DFT results

trigonal CaLaZn2As2 (P-3m1) | DFT (r2SCAN) (remark: doubtful: the average over energy may be far from the value at the Fermi level itself, and can even change the other way) | density of states N(E) averaged over approximately EF ± 0.2 eV: 0.497 states/eV per atom
Ac2SeSBr2 (P-4m2) | DFT-PBEsol | volume per atom: 31.8 Å³/atom